Computed values

We ran HSE06 ΔSCF on r2SCAN geometries on a vacancy of N in wurtzite AlN (space group P63mc) (charge -1, atom: Al with 3 N at 1.90 to 1.94 Å, 1.9 Å from the defect) (remark: such values missed their lab check, which had only other elements; the ground state's spin is unsure) and found that its binding-energy shift of the Al 2p photoemission peak from its position in the defect-free material is -1.27 eV. When a nearest-neighbor N_O–V_O pair in α-Al₂O₃ (charge -1, atom: Al with 4 O at 1.86 to 2.02 Å and 1 N at 1.88 Å, 1.9 Å from the defect) is calculated with r2SCAN ΔSCF (remark: such values missed their lab check, which had only other elements), the binding-energy shift of the Al 2p photoemission peak from its position in the defect-free material is -1.30 eV, the initial-state component of the aluminum 2p XPS chemical shift, referenced to the defect-free host is -0.98 eV and the final-state relaxation contribution to the Al 2p BE shift from the perfect-lattice value is -0.32 eV.